Computed values

At the PBEsol level, NiFeO₂ [P4/mmm] (-2.25% biaxial strain parallel to (001), zero out-of-plane strain) shows a magnetic moment of 1.33 μB/atom.
At the PBEsol level, VTaH [Cm] ((001) plane strained biaxially by +0.5%) shows an atomic volume of 11.1 Å3/atom.
According to PBE+D3(BJ), GaInSSe [Cm] has an atomic volume of 23.2 Å3/atom.
According to PET-OMAD-S+D3(BJ) (machine-learned potential), GeSc₂TiO₆ [R3] ((0001) plane strained biaxially by +2%) has an atomic volume of 11.6 Å3/atom.